First-principles data

ordered W0.25Mo0.75Te2 (Imm2, orthorhombic), +2% equibiaxial strain in (010), other strain components zero; GGA-PBE; hole mass (harmonic mean over directions) 1.262 m_e
K2LuAgI6 (Fm-3m); GGA-PBEsol; hole mass (harmonic mean over directions) 0.459 m_e
ScY2AlO6 (R3, rhombohedral); r²SCAN (remark: doubtful); hole mass (harmonic mean over directions) 1.881 m_e
ScInAl2O6 (R3, rhombohedral), (0001)-plane biaxial strain: -3%; GGA-PBEsol (remark: doubtful); hole mass (harmonic mean over directions) 1.464 m_e
HfSiC2 (R3m), +1.5% uniaxial strain along [1-100], other dimensions held; r²SCAN; hole mass (harmonic mean over directions) 1.063 m_e
ordered In0.5Al1.5O3 (R3, rhombohedral); r²SCAN; hole mass (harmonic mean over directions) 2.065 m_e
MgZn5O6 (R3, rhombohedral), (0001)-plane biaxial strain: -2%; GGA-PBEsol; hole mass (harmonic mean over directions) 0.581 m_e; energy relative to the unstrained cell 6.602 meV/atom; mean in-plane stress, positive in tension -4.333 GPa
ordered WS1.5Te0.5 (Imm2, orthorhombic), (010)-plane biaxial strain: +2.4%; PBE+D3(BJ) (remark: doubtful: the gap is so narrow that the bands may be inverted); hole mass (harmonic mean over directions) 0.752 m_e
In4TeSeS2, nanosheet, uniaxially strained in-plane by +2%, normal to a shortest lattice vector, remaining dimensions unchanged; r²SCAN; hole mass (harmonic mean over directions) 0.303 m_e; energy relative to the unstrained cell 2.363 meV/atom; uniaxial stress, positive in tension 1.087 N/m
ordered Ge1.5Si1.5N4 (C2, monoclinic), +1.5% [010]/[001] shear strain; GGA-PBE (remark: doubtful); hole mass (harmonic mean over directions) 1.309 m_e
KMgYN2 (P-4m2), at 1 GPa; DFT-LDA; hole mass (harmonic mean over directions) 2.156 m_e
HfSi2O6 (C222), -1% uniaxial strain along [010]; GGA-PBE (remark: doubtful); hole mass (harmonic mean over directions) 2.257 m_e
Mg3SiGe2N6 (C2/m); GGA-PBEsol (remark: doubtful); hole mass (harmonic mean over directions) 0.701 m_e
ZnN2H4Te (P21, monoclinic); DFT-LDA; hole mass (harmonic mean over directions) 0.414 m_e
HfTiSi2O8 (I-4m2, tetragonal); GGA-PBEsol; hole mass (harmonic mean over directions) 2.101 m_e
Mg2GeZn2O5 (R3m, rhombohedral), lattice parameters set to Mg2CdZn2O5 values; PW91; hole mass (harmonic mean over directions) 3.944 m_e
BaSrTi2O6 (P4mm); GGA-PBEsol (remark: doubtful); hole mass (harmonic mean over directions) 1.148 m_e
InGa3Se3S (P3m1, trigonal), +0.5% [0001] uniaxial strain; PBE+D3(BJ); hole mass (harmonic mean over directions) 0.246 m_e
ordered WS1.75Se0.25 (P3m1, trigonal), +5.4% [1-100]/[0001] shear strain; PBE+D3(BJ); hole mass (harmonic mean over directions) 0.813 m_e; energy relative to the unstrained cell 3.225 meV/atom; shear stress 0.927 GPa
Ca2H3NO6 (P-62m, hexagonal); r²SCAN; hole mass (harmonic mean over directions) 3.395 m_e
ZnCo2S4 (Fd-3m, cubic); GGA-PBEsol; hole mass (harmonic mean over directions) 1.977 m_e
ordered MoSe1.5Te0.5 (P3m1, trigonal); PBE+D3(BJ); hole mass (harmonic mean over directions) 1.329 m_e
ZnCdV2O7 (C2/m, monoclinic), C2 chemical order, 67% hetero-pairs; GGA-PBE; hole mass (harmonic mean over directions) 2.621 m_e; energy relative to the C2 order with 100% unlike pairs -1.230 meV/atom
ScIn2GaO6 (P-6m2, hexagonal); GGA-PBE (remark: doubtful); hole mass (harmonic mean over directions) 1.761 m_e